Computed values

## Ba₂Ca₂O₂SeTe in P3m1
r²SCAN results
heat of formation: -2.4 eV atom⁻¹

## V₂BC in Amm2
GGA-PBEsol results
remark: without LO-TO splitting
highest phonon wavenumber at q = 0 (without LO–TO splitting): 681 cm-1

## LiYTe₂ in P3m1
r²SCAN results
directionally averaged hole effective mass (harmonic mean): 0.384 m0

## K₂BeGeTe₄ in I4̄, +3% (001) biaxial strain
DFT-LDA results
strain energy per atom: 8.438 meV per atom
direction-averaged in-plane stress σ_ip (positive for tension): 1.440 GPa

## ordered Ga₀.₅Al₀.₅P₀.₅Sb₀.₅ in P4̄m2, P = 6 GPa
r²SCAN results
lattice parameter a: 4.002 Å
lattice constant c: 11.35 Å
volumetric mass density: 4.555 g/cm³
mean distance to the closest neighbouring atom: 2.408 Å
shortest Sb–neighbor distance in the first coordination shell: 2.543 Å
longest Sb–X distance (X = first-shell neighbor): 2.559 Å

## BaSrCaFeO5 in Imm2, at 8 GPa
HSE results
remark: doubtful: the cell isn't fully relaxed
cell volume per atom: 13 Å3/atom

## YAgZnAl₂ in I4mm
HSE results
heat of formation: -0.4 eV atom⁻¹

## Sr₂MgPbS₄ in P2/m
GGA-PBEsol results
S-wave velocity of the polycrystalline material: 2.673 km s⁻¹
Debye temperature derived from elastic moduli: 305.9 K